Within PET-MAD-S 1.6 (machine-learned potential), the (100) surface of Pd4ZnAl (Pmn21) (4.1 Å film) is found to have a γ_surf of 1.62 J m⁻².
Within r2SCAN, the Al(Ge) defect in Ni2GeO4 (#141) (site fraction 1/4) is found to have a total spin moment m_s of the cell of 15 μ_B and a maximum site-projected spin moment of 1.622 μ_B.
Within r²SCAN+D3(BJ), TlCsClI (110) (#99) (slab thickness = 13.7 Å) is found to have an ionization potential of 5.18 eV.
Within LDA, Sn3TiS4Te4 (#160) is found to have an electronic density of states near the Fermi level (within about 0.4 eV) of 0.427 states/eV per atom.
Within SevenNet-l3i5 (machine-learned potential), Li substituting for Ag (site 1 of 5) in Ag5CuSn2 (Pm) (1 in 20) is found to have a substitutional energy of -0.84 eV.
The Pb(Ga) defect (site 2 of 2) in Al3Ga2InN6 (#1) (site fraction 1/4) was studied in PBE+D3(BJ) (remark: doubtful: it includes the strain energy of another functional's geometry), where its substitutional energy equals 4.24 eV.
Within PBE, KSbO3 (11-20) (#148) (slab thickness = 11.0 Å) is found to have an electron affinity χ of 4.01 eV.
Within PBEsol, Bi3Al2Ga2As (#42) is found to have a formation energy per atom of -0.02 eV atom⁻¹.